Simulation summary

We ran PBEsol on B4 Co1 Ni7 (Amm2) (+2% axial strain along [001] at fixed cross-section) and found that its calculated band gap is 0.0 eV.
We ran TASK on In1 Pd2 Pt3 (Fddd) (ε_biax = -3% in the (001) plane, all other strains zero) and found that its calculated band gap is 0.0 eV.
We ran MS-PBEl on Ga2 In1 N1 Sb2 (Cm) and found that its calculated band gap is 0.0 eV.
When Cd1 Cl6 K4 (R-3c) ((0001) in-plane biaxial strain of +1.5%) is calculated with OFR2, the calculated band gap is 4.1 eV.
We ran r2SCAN on Ru1 V7 (I4/mmm) (uniaxial strain ε = -3% along [001]) and found that its calculated band gap is 0.0 eV.
When Sr2SH2 (P-3m1) (+4.5% shear strain between [1-100] and [0001]) is calculated with HSE06, the calculated band gap is 2.8 eV.
We ran r²SCAN+D3(BJ) on Hf1 Pt2 Se3 Te3 (P31m) and found that its calculated band gap is 0.6 eV.
When C4H10N4Se2 (P21/c) is calculated with HSE06+D3, the calculated band gap is 3.7 eV.
When Ba3 O2 P2 S6 (P-3m1) is calculated with HSE06, the calculated band gap is 3.2 eV.
We ran rSCAN on Au1 Br7 Rb2 (I4/mmm) and found that its calculated band gap is 1.5 eV.
When Mo2WRu4Co (C2/m) is calculated with r2SCAN, the calculated band gap is 0.0 eV.
We ran vdW-DF2 on TiSn2S3Se3 (R3) (-1% uniaxial strain along [11-20]) and found that its calculated band gap is 0.0 eV.